CoFe (P2/c), (001) surface, 3.4 Å film by r²SCAN (remark: doubtful: it includes the strain energy of another functional's geometry) => surface energy 2.68 J/m2
Sc2O3 (R-3c), (0001) surface, 9.4 Å film by PBEsol => surface energy 1.33 J/m2
hexagonal molybdenum monophosphide (11-20) surface, 9.6 Å film by PBEsol => surface energy 2.75 J/m2
In₃Ag₂Au₃Pd₄ (010) surface (Imm2), 12.6 Å film by r²SCAN (remark: doubtful: it includes the strain energy of another functional's geometry) => surface energy 1.12 J/m2
Ga₃SbS₄ (100) surface (I4/mmm), 10.8 Å film by PBEsol => surface energy 0.27 J/m2
diaspore-type HGaO₂ (010) surface, 6.0 Å film by PBE (remark: doubtful: it includes the strain energy of another functional's geometry) => surface energy 1.15 J/m2
α-quartz beryllium difluoride (0001) surface (P3₁21), 12.2 Å film by r2SCAN+D4 (remark: doubtful: it includes the strain energy of another functional's geometry) => surface energy 1.01 J/m2
GST-124 (0001) surface (R-3m), 12.9 Å film by PBEsol => surface energy 0.39 J/m2
In2AlP3 (Cc), (010) surface, 12.2 Å film by LDA (remark: doubtful: it includes the strain energy of another functional's geometry) => surface energy 0.95 J/m2
Ga2NP (P3m1), (11-20) surface, 7.0 Å film by r²SCAN (remark: doubtful: it includes the strain energy of another functional's geometry) => surface energy 0.45 J/m2
ThSi2-type barium digermanide (110) surface (I4₁/amd), 5.0 Å film by PBE (remark: doubtful: it includes the strain energy of another functional's geometry) => surface energy 0.47 J/m2
ZnMgO₂ (110) surface (P4/mmm), 10.6 Å film by PET-OMAD-S (machine-learned potential) => surface energy 0.81 J/m2
NbTa (010) surface (Cmmm), 9.3 Å film by PBEsol => surface energy 2.43 J/m2
FeB-type hafnium monosilicide (100) surface, 10.2 Å film by PBEsol => surface energy 2.69 J/m2
In₂BSb₃ (100) surface (Imm2), 6.3 Å film by PET-MAD-S 1.6 (machine-learned potential) => surface energy 0.49 J/m2
palladium ditelluride (001) surface (Pa-3), 6.6 Å film by PET-OMat-S (machine-learned potential) => surface energy 0.20 J/m2
VScGe₄ (110) surface (F222), 4.3 Å film by LDA (remark: doubtful: it includes the strain energy of another functional's geometry) => surface energy 1.23 J/m2
Ga₂InAu₂ (0001) surface (P6₃/mmc), 6.6 Å film by r²SCAN (remark: doubtful: it includes the strain energy of another functional's geometry) => surface energy 0.70 J/m2
CdKSb (100) surface (P4/nmm), 11.9 Å film by RPBE => surface energy 0.31 J/m2
cuprite-type Ag2O (Pn-3m), (111) surface, 10.7 Å film by MACE-MPA-0 (machine-learned potential) => surface energy 0.50 J/m2
Ga₂AlIn₃P₃As₃ (10-10) surface (P31m), 12.3 Å film by PBE => surface energy 0.35 J/m2
sodium thiochromite (11-20) surface (P-3m1), 3.5 Å film by PBEsol => surface energy 0.60 J/m2
NiCoFe (100) surface (I4mm), 6.1 Å film by revPBE (remark: doubtful: it includes the strain energy of another functional's geometry) => surface energy 2.54 J/m2
Pb₅S₃Se₂ (11-20) surface (R-3m), 4.2 Å film by PET-OMat-S (machine-learned potential) => surface energy 0.18 J/m2
Bi₂Mg₂Ca (11-20) surface (P-3m1), 7.1 Å film by PBEsol => surface energy 0.64 J/m2
CoFeB (110) surface (Fmmm), 7.1 Å film by LDA (remark: doubtful: it includes the strain energy of another functional's geometry) => surface energy 3.43 J/m2
fct iron platinum (101) surface, 8.7 Å film by MEAM (force field) => surface energy 2.32 J/m2
LuLa₃O₆ (11-20) surface (P3m1), 3.9 Å film by PBE => surface energy 0.81 J/m2
BaNaP (10-10) surface (P-62m), 6.8 Å film by PBE (remark: doubtful: it includes the strain energy of another functional's geometry) => surface energy 0.57 J/m2
SnCuAg (001) surface (I4/mmm), 6.4 Å film by LDA (remark: doubtful: it includes the strain energy of another functional's geometry) => surface energy 0.61 J/m2
B2NP (P3m1), (11-20) surface, 8.6 Å film by PBE (remark: doubtful: it includes the strain energy of another functional's geometry) => surface energy -0.21 J/m2
lithium metaaluminate (001) surface (P4₁2₁2), 4.7 Å film by PET-MAD-S 1.6 (machine-learned potential) => surface energy 1.82 J/m2